Computed values

Task: estimate the PET-OMat-S (machine-learned potential) result for MnFePt2 (I-4m2, tetragonal) (remark: not the ground state).
Answer: bulk modulus K 298 GPa

Q: What does MACE-MPA-0 (machine-learned potential) give for CuZn2O3 (P63mc, hexagonal)?
A: The bulk modulus K is 127 GPa.